According to HISS, F on O's site in amorphous In-Ga-Zn oxide (In:Ga:Zn = 5:1:3) (at an O site originally bonded to Zn at 1.90 Å, Zn at 2.10 Å, In at 2.11 Å, In at 2.15 Å, Fermi level at the conduction band minimum, against ½F2 and ½O2) (remark: a learned potential made the glass; not checked against measurements; one site in one model) has an E^f (q = +1) of -0.96 eV and an E^f (q = -1) of 1.32 eV.

At the optB88-vdW//rev-vdW-DF2 level, Al(Me-amd)Cl adsorbed on Al/Co-terminated CoAl(110) (Me-amd: N,N'-dimethylacetamidinate) (remark: the same calculation in rev-vdW-DF2 missed its lab check) shows a formation energy referenced to solid Al and gas-phase CH₄, NH₃, HCl and H₂ of -0.02 eV.

According to r²SCAN+rVV10//rev-vdW-DF2, SiHCl2 adsorbed on Si-terminated tetragonal MoSi2(112) precovered with 4.0 N(CH3)2 per nm² (1.24 nm² cell) (remark: the same calculation in rev-vdW-DF2 missed its lab check on clean surfaces) has an energy of formation from HCl(g), SiH₄(g) and H₂(g) of -2.00 eV.

At the rev-vdW-DF2 level, Ru(CO)₃ on Ru/Si-terminated RuSi(110) (CsCl prototype) (remark: this method missed its lab check) shows a formation energy ΔEf with respect to solid ruthenium and gaseous CH₄, H₂O and H₂ of 4.31 eV.

According to r2SCAN meta-GGA, interstitial O in amorphous In-Ga-Zn oxide (In:Ga:Zn = 10:1:1) (mean over sites, Fermi level at the conduction band minimum, against ½O2) (remark: a learned potential made the glass; not checked against measurements, and a related check on crystals missed) has an E^f (q = 0) of 0.76 eV and an E^f (q = -2) of -0.18 eV.

At the RPBE//rev-vdW-DF2 level, CHCHCHCHC(C)O adsorbed on Ir(211) (remark: the same calculation in rev-vdW-DF2 missed its lab check) shows an energy of formation from CH₄(g), H₂O(g) and H₂(g) of 7.69 eV.

At the optB88-vdW//rev-vdW-DF2 level, cyclo[C(C(CH₂)(CH₃))CHCHC(CH₂)CHCH](ads) on Ru(0001) (remark: the same calculation in rev-vdW-DF2 missed its lab check) shows a formation energy ΔEf with respect to gaseous CH₄ and H₂ of 6.73 eV.

At the HSE06 (relaxed in HSE06) level, amorphous gallium zinc oxide (Ga:Zn = 1:1 in atomic ratio) with interstitial fluorine (at a site where it rests at charge -1 as a fluoride ion, with F bonded to Zn at 2.03 Å, Zn at 2.05 Å, Fermi level at the conduction band minimum, against ½F2) (remark: a learned potential made the glass; not checked against measurements; one site in one model) shows an E^f (q = -1) of -3.60 eV.

At the DD-PBE0 level, O_i in a-In-Ga-Zn-O (In:Ga:Zn = 1:2:1) (at a site where it rests at charge 0 as a peroxide ion, with O bonded to Zn at 2.04 Å, Zn at 2.04 Å, Zn at 2.05 Å, and O bonded to Ga at 2.01 Å, In at 2.20 Å, Fermi level at the conduction band minimum, against ½O2) (remark: a learned potential made the glass; not checked against measurements, and a related check on crystals missed; one site in one model) shows an E^f (q = 0) of 0.76 eV.

At the rev-vdW-DF2 level, SiH₃SiHSiH₃ on the Si-terminated (021) facet of TiSi₂ in the C49 structure (axis convention a < c < b) (remark: this method missed its lab check) shows a formation energy ΔEf with respect to gaseous SiH₄ and H₂ of -1.25 eV.

At the DD-PBE0 level, one N atom replacing one O atom in amorphous In-Ga-Zn oxide (In:Ga:Zn atomic ratio 5:1:6) (at an O site originally bonded to Ga at 1.82 Å, Zn at 1.85 Å, In at 2.06 Å, Fermi level at the conduction band minimum, against ½N2 and ½O2) (remark: a learned potential made the glass; not checked against measurements, and a related check on crystals missed; a single hole may be bound too weakly; one site in one model) shows an E^f (q = 0) of 4.48 eV.

According to RPBE//rev-vdW-DF2, Si-terminated Mo₃Si(110) slab with adsorbed cyclo[CH(SiH₂)CHCHCHCH] (remark: the same calculation in rev-vdW-DF2 missed its lab check) has an energy of formation from SiH₄(g), CH₄(g) and H₂(g) of 6.15 eV.

According to r²SCAN+rVV10//rev-vdW-DF2, SiH₂N(C(CH₃)(NCH₃))(CH₃) on the NiSi(111) surface terminated by both Ni and Si (remark: the same calculation in rev-vdW-DF2 missed its lab check) has a reaction energy of formation from gaseous CH₄, NH₃, SiH₄ and H₂ of 2.03 eV.

According to r²SCAN+rVV10//rev-vdW-DF2, MoCp adsorbed on Mo(110) (remark: the same calculation in rev-vdW-DF2 missed its lab check) has a reaction energy of formation from solid molybdenum, gaseous CH₄ and gaseous H₂ of 5.26 eV.

According to RPBE//rev-vdW-DF2, SiH2N(C(CH3)(NCH3))(CH3) adsorbed on Co(0001) (remark: the same calculation in rev-vdW-DF2 missed its lab check) has a reaction energy of formation from gaseous CH₄, NH₃, SiH₄ and H₂ of 4.65 eV.

At the HISS level, one N atom replacing one O atom in amorphous In-Ga-Zn oxide (In:Ga:Zn atomic ratio 1:1:4) (at an O site originally bonded to Zn at 1.99 Å, Zn at 2.03 Å, Zn at 2.04 Å, Zn at 2.09 Å, Fermi level at the conduction band minimum, against ½N2 and ½O2) (remark: a learned potential made the glass; not checked against measurements, and a related check on crystals missed; one site in one model) shows an E^f (q = +1) of 6.16 eV and an E^f (q = -1) of 3.44 eV.

At the rev-vdW-DF2 level, CH2C(CH2)NC(CH2)N adsorbed on Ni-terminated δ-Ni2Si(100) (axes b < a < c) (remark: this method missed its lab check) shows an energy of formation from CH₄(g), NH₃(g) and H₂(g) of 6.17 eV.

At the rev-vdW-DF2 level, CN adsorbed on Si-terminated CoSi2(111) (remark: this method missed its lab check) shows an energy of formation from CH₄(g), NH₃(g) and H₂(g) of 2.51 eV.

At the HISS level, N on O's site in amorphous In-Ga-Zn oxide (In:Ga:Zn = 2:2:1) (at an O site originally bonded to Ga at 1.82 Å, Ga at 1.86 Å, Zn at 1.95 Å, Fermi level at the conduction band minimum, against ½N2 and ½O2) (remark: a learned potential made the glass; not checked against measurements, and a related check on crystals missed; one site in one model) shows an E^f (q = +1) of 6.00 eV and an E^f (q = -1) of 4.30 eV.

At the HISS level, the nitrogen-on-oxygen substitutional defect in InGaZnO₄ (amorphous) (at an O site originally bonded to Zn at 1.91 Å, In at 2.16 Å, In at 2.16 Å, In at 2.29 Å, Fermi level at the conduction band minimum, against ½N2 and ½O2) (remark: a learned potential made the glass; not checked against measurements, and a related check on crystals missed; one site in one model) shows an E^f (q = +1) of 6.86 eV and an E^f (q = -1) of 3.76 eV.

According to r²SCAN+rVV10//rev-vdW-DF2, SiOCH(CH₂N(CH₃)₂)(CH₃)/Ni(111) (remark: the same calculation in rev-vdW-DF2 missed its lab check) has an E_f vs. CH₄(g), NH₃(g), H₂O(g), SiH₄(g) and H₂(g) of 2.27 eV.

At the optB88-vdW//rev-vdW-DF2 level, AlHF on Al-terminated Al₃Ti(110) (remark: the same calculation in rev-vdW-DF2 missed its lab check) shows a ΔE_form with Al(s) and HF(g) as reference states of -2.26 eV.

At the optB88-vdW//rev-vdW-DF2 level, CHCHCHC adsorbed on the Al/Sc-terminated Al₃Sc(111) surface (remark: the same calculation in rev-vdW-DF2 missed its lab check) shows a formation energy ΔEf with respect to gaseous CH₄ and H₂ of 4.17 eV.

At the r2SCAN meta-GGA level, O vacancy near the amorphous ZrO₂/amorphous Al₂O₃ interface (1.1 Å into the amorphous Al2O3 from interface 2, at a site bonded to 2 Al + 1 Zr, Fermi level at the VBM of amorphous ZrO2, against O2 molecules) (remark: one site in one model; not checked against measurements) shows a defect formation energy E_f for q = +1 of 3.26 eV and a defect formation energy E_f for q = 0 of 6.28 eV.

According to optB88-vdW//rev-vdW-DF2, the Mo₂N(001) slab (β phase, Mo/N termination) with MoCl adsorbed (remark: the same calculation in rev-vdW-DF2 missed its lab check) has a reaction energy of formation from solid molybdenum, gaseous HCl and gaseous H₂ of -0.48 eV.

According to HSE06 hybrid DFT, the F dopant at the O site of amorphous In-Ga-O with cation ratio In:Ga = 1:5 (at an O site originally bonded to Ga at 1.83 Å, Ga at 1.95 Å, Ga at 1.95 Å, Fermi level at the conduction band minimum, against ½F2 and ½O2) (remark: a learned potential made the glass; not checked against measurements; one site in one model) has an E^f (q = +1) of -0.53 eV and an E^f (q = -1) of 0.68 eV.

According to RPBE//rev-vdW-DF2, TiNF₃ adsorbed on the N/Ti-terminated TiN(100) surface (remark: the same calculation in rev-vdW-DF2 missed its lab check) has a formation energy ΔEf with respect to solid titanium and gaseous HF, NH₃ and H₂ of -5.27 eV.

At the RPBE//rev-vdW-DF2 level, NH₂ on Al-terminated Al₃Ta(110) (remark: the same calculation in rev-vdW-DF2 missed its lab check) shows a formation energy ΔEf with respect to gaseous NH₃ and H₂ of -0.84 eV.

At the optB88-vdW//rev-vdW-DF2 level, adsorbed cyclo-C(CH₃)CH₂CH₂CH₂CH₂ on the (111) surface of platinum (remark: the same calculation in rev-vdW-DF2 missed its lab check) shows a formation energy ΔEf with respect to gaseous CH₄ and H₂ of 3.59 eV.

At the r2SCAN meta-GGA level, a C vacancy near the interface of SiO2 on the polar faces of 4H-SiC (1.3 Å into the 4H-SiC from interface 1, the Si face, (0001), of 4H-SiC against SiO2, at a site bonded to 4 Si, Fermi level at the VBM of 4H-SiC, against graphite) (remark: one site in one model; the defect moves or rebonds away from this site; not checked against measurements) shows a defect formation energy E_f for q = +2 of 2.33 eV and a defect formation energy E_f for q = +1 of 3.38 eV.

According to rev-vdW-DF2, Rh(cyclo[CH2CH2CHCHCH2CHCHCH])(EtCp) adsorbed on Rh(111) (remark: this method missed its lab check) has a reaction energy of formation from solid rhodium, gaseous CH₄ and gaseous H₂ of 12.19 eV.

According to optB88-vdW//rev-vdW-DF2, MoCl adsorbed on Si-terminated Mo5Si3(110) (remark: the same calculation in rev-vdW-DF2 missed its lab check) has a reaction energy of formation from solid molybdenum, gaseous HCl and gaseous H₂ of -0.68 eV.